With r2SCAN+rVV10 with HSE06 band edges, we obtain for the Cr_In defect in tetragonal In2AsP (space group P-4m2) an emission FWHM at 300 K for electron capture in charge state +1 of 0.26 eV.

Calculations on O vacancy in Ca3WO6 (space group P21/c) (site 4e at 0.17 0.18 0.45) with HSE06 (remark: further charges may be stable) yield a PL band width W(300 K) for hole capture by the +1 state of 0.76 eV.

Calculations on Al on Hf's site in Mg2HfO4 (space group C2/m) with r2SCAN with HSE06 band edges (remark: further charges may be stable) yield an emission FWHM at 300 K for electron capture in charge state 0 of 0.78 eV.

Calculations on the Pt_C defect in cubic diamond (carbon) with r2SCAN with HSE06 band edges yield an emission FWHM at 300 K for electron capture in charge state +1 of 0.39 eV.

With HSE06, we obtain for the Ag_Ga defect in delafossite silver gallate (space group R-3m) a PL band width W(300 K) for hole capture by the -1 state of 0.50 eV.

With HSE06, we obtain for the Va_As defect in orthorhombic GeAsSe (space group Pnna) an emission FWHM at 300 K for electron capture in charge state 0 of 0.35 eV.

With r2SCAN+rVV10 with HSE06 band edges, we obtain for the S_Sn defect in orthorhombic Sr2SnS4 (space group Ama2) (remark: further charges may be stable) a PL band width W(300 K) for hole capture by the -2 state of 0.47 eV.

Calculations on the Cr_Zn defect in orthorhombic Sr2ZnP2 (space group Cmc2_1) with r2SCAN+rVV10 with HSE06 band edges yield an emission FWHM at 300 K for electron capture in charge state 0 of 0.30 eV.

Calculations on Ho on Al's site in AlF3 (space group Cmcm) (site 8d at 0.25 0.25 0) with r2SCAN with HSE06 band edges yield an emission FWHM at 300 K for electron capture in charge state +1 of 1.01 eV.

With r2SCAN with HSE06 band edges, we obtain for the S_i defect in tetragonal TbSF (space group P4/nmm) an emission FWHM at 300 K for electron capture in charge state +1 of 0.40 eV.

Calculations on the Ca_Sn defect in ilmenite-type calcium tin oxide with r2SCAN with HSE06 band edges (remark: further charges may be stable) yield an emission FWHM at 300 K for electron capture in charge state -1 of 0.68 eV.

With r2SCAN+rVV10 with HSE06 band edges, we obtain for the Se_Zn defect in monoclinic HgZn2Se3 (space group Cc) (site at 0.0 0.42 0.0, multiplicity 4, Wyckoff letter a) an emission FWHM at 300 K for electron capture in charge state +1 of 0.35 eV.

Calculations on the Va_N defect in tetragonal magnesium tin nitride (MgSnN2) (space group I-42d) with r2SCAN with HSE06 band edges yield an emission FWHM at 300 K for electron capture in charge state +2 of 0.39 eV.

Calculations on the Li_Zn defect in monoclinic Sr9Cu2Zn4O14 (space group C2/m) (Wyck. 4i, x/a = 0.39, y/b = 0, z/c = 0.8) with r2SCAN with HSE06 band edges (remark: further charges may be stable) yield an emission FWHM at 300 K for electron capture in charge state 0 of 0.53 eV.

With r2SCAN with HSE06 band edges, we obtain for the K_Ba defect in orthorhombic barium zinc fluoride (BaZnF4) (space group Cmc2_1) (remark: further charges may be stable) an emission FWHM at 300 K for electron capture in charge state 0 of 0.82 eV.

Calculations on the Be_B defect in monoclinic SrB2S4 (space group P2_1/c) (Wyckoff position 4e at (0.47, 0.58, 0.57)) with r2SCAN with HSE06 band edges (remark: further charges may be stable) yield an emission FWHM at 300 K for electron capture in charge state 0 of 0.43 eV.

With r2SCAN with HSE06 band edges, we obtain for Zr on Dy's site in DyNbO4 (space group I41/a) (remark: further charges may be stable) a PL band width W(300 K) for hole capture by the 0 state of 0.65 eV.

With r2SCAN+rVV10 with HSE06 band edges, we obtain for the S_i defect in triclinic antimony thiophosphate (SbPS4) (space group P-1) a PL band width W(300 K) for hole capture by the -2 state of 0.45 eV.

Calculations on the Va_S defect in tetragonal AcSF (space group P4/nmm) with r2SCAN with HSE06 band edges (remark: further charges may be stable) yield a PL band width W(300 K) for hole capture by the +1 state of 0.50 eV.

With r2SCAN+rVV10 with HSE06 band edges, we obtain for the O_I defect in trigonal Nb3TeI7 (space group P3m1) (Wyck. 3d, x/a = 0.83, y/b = 0.17, z/c = 0.74) a PL band width W(300 K) for hole capture by the -1 state of 0.28 eV.

Calculations on the Va_O defect in rhombohedral NaBa3TaO6 (space group R-3c) with r2SCAN with HSE06 band edges (remark: further charges may be stable) yield a PL band width W(300 K) for hole capture by the +1 state of 0.55 eV.

With r2SCAN with HSE06 band edges, we obtain for the As_i defect in alpha-trisilicon tetranitride (space group P31c) (remark: further charges may be stable) an emission FWHM at 300 K for electron capture in charge state +1 of 0.76 eV.

Calculations on the F_Se defect in cubic RhPSe (space group P2_13) with r2SCAN with HSE06 band edges (remark: further charges may be stable) yield a PL band width W(300 K) for hole capture by the 0 state of 0.38 eV.

With r2SCAN+rVV10 with HSE06 band edges, we obtain for the S_O defect in triclinic ZnC6H2O4N2·2H2O (space group P-1) (Wyck. 2i, x/a = 0.34, y/b = 0.63, z/c = 0.32) an emission FWHM at 300 K for electron capture in charge state +1 of 0.65 eV.